PBEsol ΔSCF on r²SCAN+rVV10 geometries run on hydroxylated monoclinic HfO2(-111), with 2.3 terminal OH and 2.3 bridging OH per nm², Mo atom (in MoO2; bonded to 2 O, and to 3 O of the surface) of the adsorbed product of the step O-H* + O-MoO2Cl* → (O)2MoO2* + HCl (earlier: MoO2Cl2 binds at O-H and loses Cl as HCl), coverage 0.76 per nm² (remark: its lab check passed, but had no case like this; its calibration, in a metal, may not carry over; the product may have lower forms; functionals disagree widely; less sure for a transition metal in a compound) finished: core-level Mo 3d5/2 binding energy (from the vacuum level of the adsorbate-free surface, calibrated to one measured line) = 236.53 eV